Calculated properties

At the HSE06 + SOC level, p-type carriers in AlTe [No. 194] shows a thermopower at 300 K for a doping level of 1e+18 cm⁻³ of 413 μV/K, a thermopower at 300 K for a doping level of 1e+19 cm⁻³ of 222 μV/K and a thermopower at 300 K for a doping level of 1e+20 cm⁻³ of 76 μV/K.
At the r2SCAN + SOC level, p-type carriers in half-Heusler MgCuSb (remark: The undoped crystal's own electrons and holes change the coefficient by 10 μV/K or more up to 10²¹ per cm³ at 300 K, up to 10²¹ at 600 K and up to 10²¹ at 900 K, and the second set's often at heavier doping and lower temperature too. Those values hang on the overlap, and on giving electrons and holes the same relaxation time. r2SCAN can close a real gap. HSE06 gives these bands no gap) shows a thermopower at 300 K for a doping level of 1e+18 cm⁻³ of 0 μV/K, a thermopower at 300 K for a doping level of 1e+19 cm⁻³ of 0 μV/K, a thermopower at 300 K for a doping level of 1e+20 cm⁻³ of 1 μV/K and a thermopower at 300 K for a doping level of 1e+21 cm⁻³ of 11 μV/K.
According to HSE06 + SOC, electrons in Sr4LaO(BO3)3 [Cm] has a thermopower at 300 K for a doping level of 1e+18 cm⁻³ of -416 μV/K, a thermopower at 300 K for a doping level of 1e+19 cm⁻³ of -225 μV/K, a thermopower at 300 K for a doping level of 1e+20 cm⁻³ of -77 μV/K and a thermopower at 300 K for a doping level of 1e+21 cm⁻³ of -22 μV/K.
According to HSE06 + SOC, p-type carriers in delafossite AgScO2 has a thermopower at 300 K for a doping level of 1e+18 cm⁻³ of 681 μV/K, a thermopower at 300 K for a doping level of 1e+19 cm⁻³ of 483 μV/K, a thermopower at 300 K for a doping level of 1e+20 cm⁻³ of 290 μV/K and a thermopower at 300 K for a doping level of 1e+21 cm⁻³ of 130 μV/K.
At the HSE06 + SOC level, conduction-band electrons in MgSiF6 [No. 148] shows a thermopower at 300 K for a doping level of 1e+18 cm⁻³ of -419 μV/K, a thermopower at 300 K for a doping level of 1e+19 cm⁻³ of -227 μV/K and a thermopower at 300 K for a doping level of 1e+20 cm⁻³ of -76 μV/K.
According to HSE06 + SOC, p-type carriers in CaSc2O4 [No. 227] has a thermopower at 300 K for a doping level of 1e+18 cm⁻³ of 749 μV/K, a thermopower at 300 K for a doping level of 1e+19 cm⁻³ of 551 μV/K, a thermopower at 300 K for a doping level of 1e+20 cm⁻³ of 354 μV/K and a thermopower at 300 K for a doping level of 1e+21 cm⁻³ of 170 μV/K.
At the r2SCAN + SOC level, p-type carriers in Ca6Ge2NF [No. 225] (remark: The undoped crystal's own electrons and holes change the coefficient by 10 μV/K or more up to 10¹⁸ per cm³ at 600 K and up to 10¹⁹ at 900 K, and the second set's often at heavier doping and lower temperature too. Those values hang on the gap, and on giving electrons and holes the same relaxation time. r2SCAN usually makes a gap too narrow. HSE06 gives these bands a gap of 0.66 eV) shows a thermopower at 300 K for a doping level of 1e+18 cm⁻³ of 344 μV/K, a thermopower at 300 K for a doping level of 1e+19 cm⁻³ of 171 μV/K, a thermopower at 300 K for a doping level of 1e+20 cm⁻³ of 74 μV/K and a thermopower at 300 K for a doping level of 1e+21 cm⁻³ of 26 μV/K.
According to HSE06 + SOC, conduction-band electrons in α-Zn3(PO4)2 has a thermopower at 300 K for a doping level of 1e+18 cm⁻³ of -392 μV/K, a thermopower at 300 K for a doping level of 1e+19 cm⁻³ of -202 μV/K and a thermopower at 300 K for a doping level of 1e+20 cm⁻³ of -64 μV/K.
At the HSE06 + SOC level, p-type carriers in arsenopyrite-type RuSbTe [No. 14] shows a thermopower at 300 K for a doping level of 1e+18 cm⁻³ of 493 μV/K, a thermopower at 300 K for a doping level of 1e+19 cm⁻³ of 299 μV/K, a thermopower at 300 K for a doping level of 1e+20 cm⁻³ of 135 μV/K and a thermopower at 300 K for a doping level of 1e+21 cm⁻³ of 64 μV/K.
According to r2SCAN + SOC, p-type carriers in Zn2Al2S5 [No. 4] has a thermopower at 300 K for a doping level of 1e+18 cm⁻³ of 596 μV/K, a thermopower at 300 K for a doping level of 1e+19 cm⁻³ of 399 μV/K, a thermopower at 300 K for a doping level of 1e+20 cm⁻³ of 211 μV/K and a thermopower at 300 K for a doping level of 1e+21 cm⁻³ of 77 μV/K.
At the HSE06 + SOC level, p-type carriers in SrZrGeO5 [No. 15] shows a thermopower at 300 K for a doping level of 1e+18 cm⁻³ of 694 μV/K, a thermopower at 300 K for a doping level of 1e+19 cm⁻³ of 496 μV/K, a thermopower at 300 K for a doping level of 1e+20 cm⁻³ of 299 μV/K and a thermopower at 300 K for a doping level of 1e+21 cm⁻³ of 104 μV/K.
According to HSE06 + SOC, conduction-band electrons in Ag2GeSiTe4 [No. 42] has a thermopower at 300 K for a doping level of 1e+18 cm⁻³ of -318 μV/K, a thermopower at 300 K for a doping level of 1e+19 cm⁻³ of -139 μV/K and a thermopower at 300 K for a doping level of 1e+20 cm⁻³ of -43 μV/K.